Relaxed structures from a DFT study of interstitial Cl at the 90° Shockley partial in Si (Fd-3m)

They can include metastable forms and reference structures, such as a clean host or a free molecule. Learned potentials proposed many of the starting structures, and made any amorphous part.

The defect in the dipole's cell (ClSi576, charge -1), relaxed in r2SCAN:
577
Lattice="18.8433 -18.9121 -0.0004 21.0148 18.9121 -0.0003 0 0 15.3992" pbc="T T T"
Si 16.482 -12.988 0.043
Si 23.096 -12.991 0.043
Si 18.691 -12.204 0.036
Si 25.265 -12.154 0.036
Si 11.963 -9.81 0.031
Si 7.475 -6.661 0.049
Si 9.705 -5.793 0.045
Si 30.787 5.921 0.047
Si 33.034 6.72 0.05
Si 28.492 9.851 0.03
Si 15.167 12.181 0.031
Si 21.755 12.211 0.036
Si 17.343 13.007 0.039
Si 23.971 12.996 0.045
Si 21.032 -16.153 0.097
Si 16.615 -15.346 0.084
Si 9.695 -3.376 0.066
Si 31.777 -2.865 0.119
Si 5.072 -2.752 0.105
Si 35.433 2.76 0.104
Si 8.654 2.899 0.127
Si 4.359 3.569 0.098
Si 31.453 3.657 0.103
Si 17.248 15.358 0.089
Si 23.876 15.355 0.088
Si 19.428 16.161 0.093
Si 37.974 -0.392 0.171
Si 2.498 0.401 0.184
Si 35.723 0.4 0.228
Si 4.751 -0.395 0.254
Cl 29.757 2.308 0.322
Si 31.283 -0.588 0.475
Si 9.094 0.619 0.53
Si 28.998 -0.621 1.439
Si 11.359 0.629 1.426
Si 15.727 -0.397 1.694
Si 24.585 0.378 1.74
Si 26.406 -3.599 1.817
Si 13.141 -3.476 1.824
Si 19.872 -3.547 1.837
Si 28.621 -2.904 1.788
Si 15.437 -2.743 1.821
Si 22.1 -2.749 1.832
Si 22.34 -0.4 1.785
Si 17.981 0.395 1.762
Si 18.263 2.744 1.821
Si 11.777 2.911 1.784
Si 13.989 3.6 1.804
Si 20.493 3.552 1.838
Si 14.054 5.939 1.844
Si 15.315 -9.823 1.931
Si 21.951 -9.846 1.919
Si 28.525 -9.791 1.867
Si 17.541 -9.048 1.919
Si 24.145 -9.04 1.91
Si 30.737 -6.776 1.863
Si 17.556 -6.689 1.878
Si 24.155 -6.699 1.871
Si 13.082 -5.856 1.879
Si 19.784 -5.904 1.872
Si 26.362 -5.933 1.853
Si 24.818 2.735 1.872
Si 27.072 3.496 1.905
Si 20.619 5.91 1.871
Si 27.314 5.866 1.874
Si 16.258 6.71 1.867
Si 22.852 6.701 1.882
Si 9.693 6.804 1.861
Si 16.28 9.055 1.906
Si 22.894 9.064 1.919
Si 11.907 9.819 1.867
Si 25.128 9.845 1.93
Si 18.477 9.858 1.917
Si 17.735 -16.144 2.025
Si 19.924 -15.35 2.016
Si 13.15 -12.988 1.995
Si 19.804 -12.995 1.969
Si 15.366 -12.187 1.968
Si 21.998 -12.199 1.962
Si 10.817 -9.03 1.959
Si 10.825 -6.625 1.959
Si 32.916 -5.966 1.962
Si 6.319 -5.892 1.98
Si 32.858 -3.634 2.029
Si 6.248 -3.518 2.017
Si 34.996 -2.758 2.024
Si 8.467 -2.652 2.027
Si 5.453 2.768 2.034
Si 7.577 3.664 2.039
Si 7.516 5.996 1.968
Si 29.596 6.618 1.975
Si 29.608 9.027 1.956
Si 18.441 12.212 1.959
Si 25.107 12.215 1.965
Si 20.641 13.003 1.967
Si 20.541 15.357 2.011
Si 22.739 16.149 2.02
Si 1.43 -0.402 2.102
Si 39.04 0.407 2.095
Si 32.241 2.712 2.138
Si 34.4 3.568 2.085
Si 34.643 -0.41 2.164
Si 5.816 0.42 2.204
Si 32.365 0.321 2.323
Si 8.093 -0.314 2.388
Si 12.367 -0.306 3.422
Si 28.006 0.293 3.436
Si 25.712 -0.401 3.623
Si 14.656 0.405 3.595
Si 29.642 -3.73 3.739
Si 25.405 -2.744 3.735
Si 12.019 -2.649 3.741
Si 19.043 -0.402 3.7
Si 21.284 0.405 3.715
Si 28.384 2.638 3.704
Si 14.989 2.75 3.722
Si 10.777 3.761 3.733
Si 18.65 -9.838 3.85
Si 25.232 -9.821 3.84
Si 14.175 -9.048 3.849
Si 20.862 -9.046 3.84
Si 27.428 -9.044 3.796
Si 14.194 -6.669 3.809
Si 20.881 -6.69 3.801
Si 27.425 -6.725 3.781
Si 29.643 -6.037 3.776
Si 16.446 -5.904 3.798
Si 23.093 -5.888 3.793
Si 16.535 -3.542 3.755
Si 23.185 -3.533 3.756
Si 18.79 -2.754 3.758
Si 21.542 2.756 3.778
Si 17.207 3.542 3.751
Si 23.783 3.549 3.804
Si 17.319 5.9 3.789
Si 23.955 5.909 3.803
Si 10.784 6.067 3.774
Si 13.001 6.748 3.773
Si 19.533 6.703 3.801
Si 26.216 6.676 3.816
Si 13.003 9.068 3.793
Si 19.569 9.061 3.838
Si 15.199 9.845 3.835
Si 21.785 9.851 3.849
Si 16.489 -12.983 3.902
Si 23.097 -12.991 3.894
Si 18.698 -12.196 3.891
Si 25.267 -12.155 3.887
Si 11.937 -9.849 3.882
Si 7.475 -6.661 3.899
Si 9.704 -5.793 3.896
Si 9.694 -3.377 3.917
Si 30.753 3.387 3.882
Si 4.361 3.568 3.949
Si 30.736 5.793 3.899
Si 32.968 6.667 3.901
Si 26.251 9.055 3.852
Si 28.493 9.852 3.882
Si 15.166 12.18 3.881
Si 21.754 12.211 3.888
Si 17.342 13.007 3.89
Si 23.971 12.995 3.897
Si 17.247 15.359 3.942
Si 23.876 15.354 3.938
Si 19.428 16.159 3.944
Si 21.033 -16.154 3.951
Si 16.646 -15.339 3.965
Si 31.771 -2.858 3.957
Si 5.072 -2.752 3.955
Si 37.966 -0.397 4.022
Si 2.5 0.4 4.034
Si 35.479 2.76 4.012
Si 8.654 2.899 3.976
Si 4.752 -0.395 4.104
Si 35.713 0.395 4.077
Si 31.322 -0.569 4.327
Si 9.093 0.62 4.379
Si 29.059 -0.59 5.303
Si 11.356 0.629 5.276
Si 15.723 -0.399 5.547
Si 28.645 -2.876 5.641
Si 22.386 -0.384 5.621
Si 17.977 0.395 5.617
Si 24.645 0.4 5.57
Si 11.774 2.912 5.633
Si 28.526 -9.792 5.718
Si 30.736 -6.774 5.712
Si 17.556 -6.693 5.727
Si 24.166 -6.688 5.721
Si 13.079 -5.859 5.729
Si 19.787 -5.9 5.72
Si 26.37 -5.915 5.701
Si 26.431 -3.576 5.665
Si 13.138 -3.478 5.675
Si 19.886 -3.541 5.683
Si 15.433 -2.745 5.673
Si 22.12 -2.735 5.677
Si 18.257 2.744 5.679
Si 24.959 2.742 5.678
Si 27.275 3.471 5.659
Si 13.985 3.601 5.653
Si 20.483 3.554 5.703
Si 14.052 5.94 5.694
Si 20.622 5.912 5.724
Si 27.341 5.851 5.726
Si 16.256 6.712 5.717
Si 22.858 6.702 5.735
Si 9.694 6.804 5.711
Si 11.907 9.821 5.717
Si 13.108 -13.021 5.83
Si 19.809 -12.991 5.822
Si 15.334 -12.21 5.814
Si 22.002 -12.194 5.813
Si 15.301 -9.84 5.778
Si 21.957 -9.84 5.77
Si 17.531 -9.055 5.767
Si 10.815 -9.031 5.808
Si 24.15 -9.031 5.76
Si 10.825 -6.627 5.809
Si 32.914 -5.962 5.809
Si 6.32 -5.891 5.83
Si 7.518 5.995 5.818
Si 29.599 6.622 5.807
Si 29.611 9.025 5.806
Si 16.279 9.056 5.756
Si 22.896 9.064 5.77
Si 25.129 9.844 5.782
Si 18.476 9.86 5.767
Si 18.44 12.213 5.809
Si 25.108 12.215 5.817
Si 20.64 13.003 5.818
Si 17.754 -16.141 5.889
Si 19.939 -15.346 5.876
Si 32.851 -3.629 5.872
Si 6.248 -3.519 5.867
Si 34.988 -2.751 5.873
Si 8.467 -2.652 5.877
Si 39.041 0.407 5.941
Si 31.972 2.655 5.861
Si 5.457 2.768 5.883
Si 34.201 3.521 5.862
Si 7.581 3.664 5.889
Si 20.54 15.358 5.863
Si 22.739 16.148 5.871
Si 1.43 -0.403 5.951
Si 34.634 -0.401 6.023
Si 5.817 0.419 6.054
Si 8.093 -0.313 6.239
Si 32.348 0.318 6.203
Si 12.363 -0.306 7.271
Si 28.026 0.308 7.302
Si 14.649 0.407 7.443
Si 19.061 -0.402 7.543
Si 25.733 -0.387 7.471
Si 21.313 0.407 7.549
Si 27.429 -9.04 7.645
Si 20.883 -6.688 7.649
Si 27.427 -6.719 7.629
Si 29.644 -6.034 7.627
Si 16.446 -5.905 7.645
Si 23.097 -5.882 7.64
Si 29.648 -3.727 7.592
Si 16.539 -3.543 7.602
Si 23.194 -3.525 7.603
Si 18.797 -2.753 7.603
Si 25.417 -2.733 7.582
Si 12.016 -2.649 7.59
Si 28.392 2.648 7.591
Si 14.98 2.75 7.572
Si 21.598 2.757 7.605
Si 17.195 3.545 7.6
Si 23.864 3.544 7.611
Si 10.778 3.761 7.585
Si 17.318 5.902 7.637
Si 10.785 6.067 7.624
Si 13.001 6.749 7.624
Si 13.003 9.07 7.643
Si 16.474 -12.991 7.743
Si 23.101 -12.989 7.743
Si 18.687 -12.201 7.736
Si 25.269 -12.152 7.737
Si 11.933 -9.857 7.73
Si 18.646 -9.841 7.696
Si 25.235 -9.818 7.688
Si 14.17 -9.052 7.697
Si 20.859 -9.046 7.688
Si 7.475 -6.662 7.749
Si 14.194 -6.672 7.657
Si 9.704 -5.793 7.745
Si 30.725 5.786 7.741
Si 23.97 5.905 7.65
Si 19.533 6.706 7.65
Si 26.228 6.666 7.659
Si 32.956 6.657 7.746
Si 26.258 9.048 7.699
Si 19.568 9.063 7.688
Si 15.198 9.85 7.685
Si 21.784 9.853 7.699
Si 28.495 9.851 7.73
Si 15.163 12.186 7.732
Si 21.754 12.211 7.737
Si 17.34 13.009 7.739
Si 23.971 12.996 7.746
Si 21.049 -16.153 7.8
Si 16.577 -15.349 7.784
Si 9.693 -3.377 7.766
Si 31.779 -2.869 7.816
Si 5.072 -2.752 7.805
Si 35.376 2.759 7.799
Si 8.655 2.898 7.827
Si 30.734 3.372 7.758
Si 4.372 3.571 7.8
Si 17.241 15.361 7.79
Si 23.876 15.355 7.788
Si 19.421 16.164 7.792
Si 37.965 -0.389 7.868
Si 2.501 0.4 7.883
Si 35.711 0.404 7.925
Si 4.753 -0.396 7.954
Si 31.327 -0.588 8.192
Si 9.093 0.619 8.23
Si 11.356 0.629 9.127
Si 29.065 -0.593 9.166
Si 15.724 -0.397 9.389
Si 24.65 0.4 9.415
Si 26.371 -5.914 9.549
Si 26.43 -3.575 9.514
Si 13.14 -3.477 9.521
Si 19.887 -3.543 9.53
Si 28.645 -2.878 9.495
Si 15.435 -2.743 9.518
Si 22.121 -2.736 9.523
Si 22.387 -0.388 9.469
Si 17.977 0.396 9.453
Si 18.263 2.744 9.513
Si 24.966 2.744 9.531
Si 11.774 2.912 9.485
Si 27.274 3.475 9.53
Si 13.983 3.601 9.505
Si 20.495 3.553 9.521
Si 14.052 5.94 9.544
Si 15.3 -9.841 9.625
Si 21.956 -9.84 9.617
Si 28.526 -9.791 9.566
Si 17.53 -9.056 9.615
Si 24.15 -9.031 9.608
Si 30.736 -6.771 9.564
Si 17.556 -6.694 9.574
Si 24.166 -6.687 9.569
Si 13.08 -5.857 9.576
Si 19.786 -5.901 9.568
Si 20.626 5.911 9.567
Si 27.342 5.854 9.584
Si 16.256 6.713 9.566
Si 22.861 6.699 9.577
Si 9.694 6.805 9.561
Si 16.279 9.057 9.605
Si 22.897 9.062 9.617
Si 11.907 9.823 9.567
Si 25.131 9.842 9.626
Si 18.476 9.861 9.617
Si 17.738 -16.142 9.702
Si 19.928 -15.347 9.706
Si 13.108 -13.021 9.674
Si 19.807 -12.992 9.664
Si 15.333 -12.211 9.66
Si 22 -12.194 9.66
Si 10.817 -9.03 9.655
Si 10.825 -6.626 9.657
Si 32.914 -5.961 9.665
Si 6.32 -5.892 9.679
Si 32.851 -3.63 9.736
Si 6.248 -3.519 9.717
Si 8.467 -2.652 9.727
Si 34.988 -2.749 9.725
Si 31.973 2.652 9.723
Si 5.46 2.768 9.736
Si 34.198 3.521 9.712
Si 7.582 3.664 9.741
Si 7.519 5.996 9.668
Si 29.602 6.623 9.653
Si 29.614 9.027 9.655
Si 18.439 12.215 9.658
Si 25.108 12.213 9.664
Si 20.64 13.005 9.666
Si 20.538 15.36 9.709
Si 22.738 16.15 9.718
Si 1.428 -0.401 9.799
Si 39.038 0.409 9.79
Si 34.642 -0.399 9.869
Si 5.817 0.42 9.904
Si 8.093 -0.314 10.089
Si 32.36 0.316 10.054
Si 12.368 -0.306 11.121
Si 28.016 0.292 11.15
Si 25.716 -0.399 11.323
Si 14.657 0.406 11.291
Si 29.644 -3.724 11.447
Si 16.536 -3.542 11.448
Si 18.791 -2.754 11.446
Si 25.408 -2.742 11.433
Si 12.019 -2.648 11.439
Si 19.045 -0.402 11.383
Si 21.287 0.406 11.384
Si 28.403 2.63 11.446
Si 14.989 2.75 11.418
Si 21.56 2.755 11.443
Si 17.207 3.543 11.443
Si 23.81 3.546 11.43
Si 10.778 3.762 11.436
Si 18.648 -9.84 11.543
Si 25.233 -9.82 11.537
Si 14.174 -9.048 11.545
Si 20.86 -9.047 11.536
Si 27.428 -9.042 11.493
Si 14.194 -6.669 11.505
Si 20.881 -6.69 11.497
Si 27.427 -6.722 11.477
Si 29.644 -6.033 11.479
Si 16.446 -5.904 11.492
Si 23.093 -5.887 11.489
Si 23.187 -3.532 11.452
Si 17.319 5.9 11.485
Si 23.963 5.908 11.499
Si 10.785 6.068 11.475
Si 13.002 6.748 11.473
Si 19.534 6.703 11.496
Si 26.223 6.674 11.508
Si 13.004 9.069 11.493
Si 19.569 9.061 11.535
Si 26.255 9.054 11.549
Si 15.199 9.847 11.536
Si 21.785 9.852 11.545
Si 21.032 -16.153 11.643
Si 16.621 -15.342 11.616
Si 16.483 -12.985 11.586
Si 23.097 -12.991 11.591
Si 18.694 -12.198 11.583
Si 25.267 -12.154 11.585
Si 11.937 -9.85 11.578
Si 7.476 -6.66 11.598
Si 9.705 -5.792 11.594
Si 9.694 -3.376 11.615
Si 35.446 2.757 11.608
Si 30.747 3.386 11.627
Si 4.36 3.569 11.646
Si 30.736 5.793 11.585
Si 32.968 6.665 11.593
Si 28.496 9.853 11.578
Si 15.166 12.182 11.582
Si 21.754 12.211 11.585
Si 17.342 13.009 11.589
Si 23.971 12.996 11.594
Si 17.245 15.361 11.639
Si 23.876 15.355 11.636
Si 19.426 16.161 11.642
Si 5.072 -2.752 11.654
Si 31.77 -2.85 11.673
Si 37.97 -0.393 11.72
Si 2.499 0.401 11.731
Si 8.656 2.899 11.679
Si 4.751 -0.395 11.803
Si 35.718 0.4 11.774
Si 31.311 -0.562 12.041
Si 9.095 0.619 12.08
Si 29.028 -0.595 13.03
Si 11.359 0.629 12.976
Si 15.727 -0.398 13.242
Si 24.59 0.379 13.25
Si 22.344 -0.39 13.306
Si 17.983 0.395 13.307
Si 11.778 2.911 13.334
Si 27.144 3.498 13.269
Si 28.525 -9.791 13.416
Si 30.738 -6.776 13.412
Si 17.555 -6.69 13.422
Si 24.158 -6.697 13.418
Si 13.082 -5.856 13.426
Si 19.784 -5.902 13.415
Si 26.364 -5.928 13.398
Si 26.415 -3.592 13.364
Si 13.141 -3.477 13.372
Si 19.874 -3.545 13.376
Si 28.629 -2.887 13.351
Si 15.437 -2.743 13.368
Si 22.103 -2.744 13.367
Si 18.264 2.744 13.366
Si 24.862 2.731 13.356
Si 13.989 3.6 13.353
Si 20.492 3.552 13.377
Si 14.054 5.939 13.393
Si 20.62 5.91 13.418
Si 27.329 5.866 13.439
Si 16.258 6.71 13.415
Si 22.854 6.701 13.425
Si 9.693 6.805 13.411
Si 11.907 9.82 13.416
Si 13.137 -13 13.514
Si 19.804 -12.994 13.515
Si 15.357 -12.195 13.508
Si 21.998 -12.198 13.509
Si 15.311 -9.828 13.473
Si 21.952 -9.845 13.466
Si 17.538 -9.05 13.464
Si 10.82 -9.029 13.504
Si 24.146 -9.038 13.456
Si 10.826 -6.624 13.506
Si 32.915 -5.961 13.512
Si 6.32 -5.891 13.528
Si 32.155 2.676 13.495
Si 34.335 3.546 13.522
Si 7.516 5.996 13.517
Si 29.605 6.622 13.491
Si 29.611 9.029 13.506
Si 16.28 9.054 13.455
Si 22.895 9.064 13.466
Si 25.127 9.847 13.476
Si 18.477 9.858 13.465
Si 18.441 12.212 13.507
Si 25.107 12.217 13.514
Si 20.641 13.003 13.516
Si 17.735 -16.143 13.56
Si 19.925 -15.349 13.561
Si 32.854 -3.628 13.578
Si 6.248 -3.518 13.567
Si 34.993 -2.75 13.574
Si 8.467 -2.652 13.576
Si 1.431 -0.401 13.649
Si 39.042 0.408 13.64
Si 5.452 2.768 13.583
Si 7.577 3.664 13.589
Si 20.541 15.358 13.56
Si 22.739 16.149 13.568
Si 34.646 -0.4 13.723
Si 5.816 0.42 13.753
Si 8.093 -0.313 13.938
Si 32.366 0.322 13.908
Si 12.368 -0.307 14.97
Si 27.761 0.109 14.993
Si 14.656 0.406 15.142
Si 25.53 -0.517 15.178
Si 19.051 -0.402 15.242
Si 21.296 0.405 15.249
Si 27.426 -9.043 15.344
Si 20.861 -6.709 15.348
Si 27.424 -6.724 15.328
Si 29.643 -6.042 15.326
Si 16.454 -5.896 15.345
Si 23.069 -5.922 15.34
Si 29.648 -3.737 15.292
Si 23.127 -3.58 15.303
Si 16.54 -3.537 15.301
Si 18.795 -2.752 15.302
Si 25.335 -2.836 15.284
Si 12.02 -2.649 15.289
Si 27.606 2.444 15.272
Si 14.989 2.749 15.27
Si 21.563 2.757 15.302
Si 17.208 3.542 15.296
Si 23.81 3.55 15.31
Si 10.778 3.761 15.284
Si 17.319 5.899 15.336
Si 23.95 5.91 15.349
Si 10.785 6.067 15.324
Si 13.002 6.747 15.323
Si 19.533 6.702 15.348
Si 13.004 9.068 15.343
Si 18.642 -9.847 15.396
Si 25.231 -9.821 15.387
Si 20.852 -9.061 15.387
Si 14.197 -9.027 15.397
Si 14.205 -6.654 15.356
Si 26.205 6.681 15.358
Si 19.569 9.061 15.386
Si 26.251 9.06 15.397
Si 15.2 9.846 15.384
Si 21.785 9.851 15.396
